DFT results

With DFT (LDA), we obtain for V3W5 in Im-3m (+1.5% isotropic strain within the (110) plane) a D(E) averaged from about 0.2 eV below to about 0.2 eV above E_F of 0.563 states/eV per atom. With HSE06+BSE, we obtain for Cu2GaAlO4 in P-3m1 (at 12 GPa) an E_b (lowest direct exciton) of 0.380 eV, an E_X (lowest bright state) of 3.575 eV and an index of refraction at 589 nm (excitons included) of 2.495. Calculations on MgZn7Ge4 in P-43m with hybrid DFT (HSE06) yield a compression modulus of 66 GPa. With DFT (PBEsol), we obtain for Rb2NbF4 in Fmmm (remark: doubtful: it relaxed to a cell whose proportions differ from the given one's by over 8%) a volume of 18.0 Å³/atom. Calculations on Al2CO (aluminium monoxycarbide) in R-3m (+2.25% isotropic strain within the (10-10) plane) with GW (G0W0@r2SCAN) yield a theoretical E_g^dir of 1.836 eV. With PBEsol on HSE06 bands + SOC, we obtain for LiBaScSb2 in I-4m2 an electron mobility (directional average, 300 K) of 115.8 cm²/(V s), a μ_n (⊥ c, T = 300 K) of 89.60 cm²/(V s), a μ_e along c at 300 K of 168.3 cm²/(V s), a μ_h (300 K, directional average) of 69.51 cm²/(V s), a basal-plane μ_p at 300 K of 53.66 cm²/(V s) and a hole drift mobility μ_p (∥ c, T = 300 K) of 101.2 cm²/(V s). Calculations on Ti6InGaN2 in Fm-3m with HISS yield a volume of 13.8 Å³/atom. With DFT (PBEsol), we obtain for orthorhombic lanthanum yttriate in Pnma (-1.2% isotropic strain within the (001) plane) a static relative permittivity of 49.9. In experiments on LaYO3 (Pnma), the static permittivity is 29 (film, La2O3 and Y2O3 combined 1:1). Calculations on TiNbO4 in Cmmm with MACE-MPA-0 (machine-learned potential) yield a volume of 11.5 Å³/atom. With MS-B86bl, we obtain for Rb2SrMgBi2 in P-4m2 a ΔE_f of -0.56 eV atom⁻¹. With DFT (r2SCAN), we obtain for In3Ga in Pm-3m a D(E) averaged from about 0.2 eV below to about 0.2 eV above E_F of 0.472 states/eV per atom and a mean Fermi speed of 11.54 10⁵ m/s. With HSE06+D3(BJ), we obtain for LuGaTe3 in Cmc21 (on the lattice of ScGaTe3) a theoretical E_g^dir of 0.822 eV.